Calculated properties

adsorbate-free Mo (110) facet, Si atom (in F3Si; bonded to 3 F, and to Mo of the surface) of reacted SiF4 (split into F3Si (on Mo) and F (on Mo)), θ = 0.89 nm⁻²
functional: r2SCAN ΔSCF on r2SCAN+rVV10 geometries
remark: not checked against measurements; other products may be lower
Si 2p3/2 BE shift from Si with 4 bonded F neighbors in SiF4 vapor (WF of the adsorbate-free surface added): -5.42 eV
initial-state contribution to ΔCEBE(Si 2p3/2) w.r.t. Si bonded to 4 F in an isolated SiF4 molecule, with the work function φ of the adsorbate-free slab added: -1.36 eV
final-state (FS) term of the Si 2p3/2 CLS (ref. Si bound to 4 F in SiF4 gas, adsorbate-free surface WF added): -4.06 eV

Ru(0001)-(2×2) with 0.25 ML of O in hcp sites, C atom (bonded to H, 2 C and Co; one of 5 alike) of intact adsorbed CoCp(CO)2, θ = 0.99 nm⁻²
functional: r2SCAN ΔSCF on r2SCAN+rVV10 geometries
remark: its lab check passed, but had no case like this
BE(C 1s) relative to the Fermi edge with single-line experimental calibration: 284.51 eV

nickel silicide Ni3Si (Pm-3m, #221), O at a vacancy trap on the Si sublattice, O neighboring 4 Ni, incl. Si vacancy formation, μ_O from H2O with H2 as product, μ_Si from pure Si
functional: DFT (r2SCAN)
remark: not checked against measurements
E_sol (no ZPE): 5.76 eV
solution energy E_sol including zero-point energy: 5.52 eV

bare TiN(100), reaction [C4H12NSi]* + Zr(NMe2)4 → NMe2* + [C4H12NSi]Zr(NMe2)3* (Zr(NMe2)4 = tetrakis(dimethylamido)zirconium) at a full inhibitor layer of bis(dimethylamino)dimethylsilane (bound by SiMe2(NMe2)2 → SiC4H12N* + C2H6N*; 1.1 per nm²), 1.78 nm² cell
functional: optB88-vdW//r2SCAN+rVV10
remark: not checked against measurements; other bonds change too
reaction energy before product desorption, relative to the separated reactants: 0.58 eV

gaseous AlCl3(NH3)⁻, doublet, anion of: amminetrichloroaluminium
functional: ωB97X-D3(BJ)
Hirshfeld charge on Al: 0.03 e
Hirshfeld charge on each Cl atom: -0.30 e
sum of Hirshfeld atomic charges over the NH3 ligand: -0.11 e
Hirshfeld spin density on Al: 0.42
Hirshfeld spin population on each Cl atom: 0.01
ammine ligand spin population (Hirshfeld): 0.54

La-Rh compound La2Rh7 (R-3m, #166), r²SCAN geometry
functional: DFT (r2SCAN)
G/A (ballistic) across (0001): 0.379 ×10¹⁵ S/m²
G/A (ballistic) across (10-10): 0.611 ×10¹⁵ S/m²
G/A (ballistic) across (11-20): 0.626 ×10¹⁵ S/m²
G/A (ballistic) across (10-11): 0.609 ×10¹⁵ S/m²

electron-induced dipolar dissociation of gaseous WHF4 into F⁻ and WHF3⁺
functional: ωB97M-V//ωB97X-D3(BJ)
remark: not checked against measurements
reaction threshold energy from thermochemistry at 0 K: 10.21 eV

amorphous SiO2 with 4.1 OH per nm², reaction O-H* + Mo(PhEt)2 → O-Mo(PhEt)(PhEt·H)* (Mo(PhEt)2 = bis(ethylbenzene)molybdenum) at a full inhibitor layer of (dimethylamino)trimethylsilane (bound by SiMe3(NMe2) + H* → SiC3H9* + C2H7N; 2.8 per nm²), 1.45 nm² cell
functional: HSE06-D3(BJ)//r2SCAN+rVV10
remark: not checked against measurements; a spectator ligand has slipped on or left its metal; an unconfirmed saddle; one patch of a glass that a learned potential made; the slab has a lower form
apparent barrier (transition state vs. separated reactants): 3.09 eV
E_TS − E_IS, with the adsorbed state as initial state (IS): 3.85 eV
shift of the transition-state energy by the inhibitor, inhibited less uninhibited surface, each at its best site: 3.19 eV